DFT results

Formula & Symmetry & Functional & Formation energy from the elements [eV atom⁻¹] \\
\hline
CsGeO6I & P312 & LDA & -1.32 \\